First-principles data

## Zn2SeTe (P3m1)
Stillinger-Weber (force field) results
volume: 26 Å^3/atom